With HSE06, we obtain for complex of one oxygen vacancy and 2 hydrogen atoms near the a-HfO2/a-InGa3Zn2O8 interface (2.5 Å deep in a-InGa3Zn2O8, measured from interface 1) (remark: one site in one model; includes a wider rearrangement of the stack; not checked against measurements) an energy gained by binding 2 separate interstitial H atoms from 4.9 Å into a-InGa3Zn2O8 (positive if bound), EF at the bottom of the a-InGa3Zn2O8 conduction band of -0.22 eV.